Calculated properties

CdK<sub>2</sub>SiTe<sub>4</sub> (I-42m) was studied in r2SCANh, where its calculated lowest direct bandgap equals 1.99 eV, its calculated energy gap including spin-orbit interaction equals 1.77 eV, its D<sub>calc</sub> equals 4.50 g/cc and its energy above the lowest-energy combination of other phases equals -11 meV atom⁻¹.
Within HSE06+D3, Bi<sub>2</sub>Na<sub>4</sub>Sr (Fd-3m) is found to have a calculated lowest direct bandgap of 0.87 eV, a D<sub>calc</sub> of 4.88 g/cc and an energy above the lowest-energy combination of other phases of 69 meV atom⁻¹.
Within Boltzmann equation in r2SCAN, YVO4 (I41/amd) (temperature: 300) is found to have a r2SCAN BTE lattice thermal conductivity at 300 K, averaged over x, y and z of 9.29 W/mK, a lattice thermal conductivity along the least conductive direction at 300 K (r2SCAN) of 8.20 W/mK, a ratio of maximum to minimum directional lattice thermal conductivity at 300 K from the Boltzmann transport equation with the r2SCAN functional of 1.41, an average phonon broadening relative to mode frequency at 300 K from the BTE with the r2SCAN functional of 1.86 % and an off-diagonal share of the lattice thermal conductivity at 300 K from r2SCAN Boltzmann transport of 4.89 %. When it is measured, the thermal conductivity is 7 W/(m K) (single crystal, along a, undoped, approximate literature average).
Within DFT-r2SCAN, Be<sub>3</sub>P<sub>2</sub> (I-42d) is found to have a D<sub>calc</sub> of 2.24 g/cc, an energy above the lowest-energy combination of other phases of -93 meV atom⁻¹ and a cohesive energy per atom of 3.97 eV/atom. Experiment gives Be3P2 (Mn2O3 type, Ia-3) a density of 2.234 g/cm³.
Within DFT-r2SCAN, c-AsB is found to have a high-frequency dielectric constant ε<sub>∞</sub> (r2SCAN) of 9.29.
CsGaSnTe4 (P4/nbm) was studied in r2SCAN+rVV10, where its cell volume per atom equals 42.1 Å³/atom.
CaPt3O6 (Cmmm) (temperature: 300) was studied in DFT-r2SCAN, where its LTC in the direction of easiest heat flow at 300 K from the phonon Boltzmann equation at the r2SCAN level equals 50.31 W/mK, its average lattice thermal conductivity κ<sub>L</sub> at 300 K without isotope scattering (Boltzmann transport equation, r2SCAN) equals 43.24 W/mK, its fractional four-phonon contribution to the inverse lifetime of heat-carrying phonons at 300 K from Boltzmann transport theory at the r2SCAN level equals 4.5 %, its Λ<sub>50</sub> at 300 K (phonon BTE, r2SCAN) equals 166.0 nm, its phononic thermal conductivity κ<sub>ph</sub> parallel to the crystallographic a axis at 300 K from the BTE at the r2SCAN level equals 42.26 W/mK and its r2SCAN lattice thermal conductivity κ<sub>L</sub> in the b direction at 300 K from the phonon Boltzmann equation equals 35.38 W/mK.
FePt2TaO8 (Immm) (temperature: 300, mass of: Ta, mass: 121.8) was studied in Boltzmann equation in the hybrid HSE06, with Ta's mass set to 121.8, where its HSE06-BTE average phonon linewidth normalized by frequency at 300 K with mass substitution on one element equals 1.17 %, its relative coherence contribution to the lattice thermal conductivity at 300 K (BTE, HSE06, mass of one element modified) equals 1.29 %, its four-phonon scattering fraction for heat-carrying phonons at 300 K (BTE, HSE06, one element's mass changed) equals 4.9 % and its κ<sub>L</sub>-weighted median phonon MFP at 300 K (HSE06 BTE, one element's atomic mass modified) equals 101.1 nm.